First-principles data

Crystal	Symmetry	Case	Functional	Result	measured
CdCuLu	P6<sub>3</sub>/mmc	-	r²SCAN	density 9.782 g/cm³; mean distance to the nearest neighbour 2.791 Å; lattice constant a 4.560 Å; lattice constant c 6.616 Å; mean distance from the Cd site to its 10 nearest neighbours 2.986 Å	-
Ca<sub>2</sub>Pd<sub>3</sub>Sn<sub>2</sub>	R3m	-	r²SCAN	density 7.072 g/cm³; mean distance to the nearest neighbour 2.846 Å; lattice constant a 4.726 Å; lattice constant c 23.19 Å; mean distance from the Ca site to its first shell of neighbours 3.134 Å	-
CaClMgP	R-3m	-	HSE06+D3	density 2.279 g/cm³; mean distance to the nearest neighbour 2.648 Å; lattice constant a 4.186 Å; lattice constant c 37.69 Å; mean distance from the P site to its 7 nearest neighbours 2.751 Å	-
Ba<sub>2</sub>CdO<sub>3</sub>	Immm	-	r²SCAN	density 6.392 g/cm³; mean distance to the nearest neighbour 2.345 Å; lattice constant a 3.714 Å; lattice constant b 4.389 Å; lattice constant c 13.87 Å; mean distance from the Ba site to its first shell of neighbours 2.617 Å	-
CaKO<sub>2</sub>Rb	I4mm	-	r²SCAN	density 2.623 g/cm³; mean distance to the nearest neighbour 2.370 Å; lattice constant a 4.020 Å; lattice constant c 15.41 Å; mean distance from the Ca site to its 2 nearest neighbours 2.090 Å	-
Al<sub>6</sub>CoLa	P4/mmm	-	r²SCAN	density 4.043 g/cm³; mean distance to the nearest neighbour 2.574 Å; lattice constant a 4.206 Å; lattice constant c 8.353 Å; mean distance from the Co site to its 8 nearest neighbours 2.469 Å	-
Al<sub>2</sub>SSe<sub>2</sub>	Cm	-	r²SCAN	density 3.367 g/cm³; mean distance to the nearest neighbour 2.326 Å; lattice constant a 12.72 Å; lattice constant b 3.770 Å; lattice constant c 5.535 Å; β of the conventional cell 115.0 °	-
Au<sub>2</sub>IrZn<sub>3</sub>	P4/mmm	-	r²SCAN	density 14.52 g/cm³; mean distance to the nearest neighbour 2.666 Å; lattice constant a 3.009 Å; lattice constant c 9.882 Å; mean distance from the Zn site to its 14 nearest neighbours 2.869 Å	-
Ag<sub>3</sub>CuGe<sub>2</sub>Se<sub>2</sub>Te<sub>4</sub>	P1	-	r²SCAN	density 5.885 g/cm³; mean distance to the nearest neighbour 2.539 Å; lattice constant a 7.016 Å; lattice constant b 7.410 Å; lattice constant c 7.493 Å; mean distance from Ag to its 4 nearest neighbours 2.752 Å	-
NiO<sub>4</sub>Sr<sub>3</sub>	R-3c	-	HSE	density 5.161 g/cm³; mean distance to the nearest neighbour 2.182 Å; lattice constant a 7.462 Å; lattice constant c 15.43 Å; mean distance from Sr to its 7 nearest neighbours 2.632 Å	-
Cd<sub>4</sub>S<sub>2</sub>SeTe	I-42m	-	r²SCAN	density 5.246 g/cm³; mean distance to the nearest neighbour 2.612 Å; lattice constant a 6.118 Å; lattice constant c 12.19 Å; mean distance from the Cd site to its 4 nearest neighbours 2.649 Å	-
rock-salt CdSe	-	ε<sub>biax</sub> = -1.2% in the (110) plane	r²SCAN	density 7.012 g/cm³; mean distance to the nearest neighbour 2.809 Å; shortest distance from Cd to its first shell of neighbours 2.809 Å; longest distance from Cd to its first shell of neighbours 2.841 Å; strain normal to the (110) plane 1.055 %	unstrained CdSe (hexagonal 6mm, P63mc): density 5684 kg/m³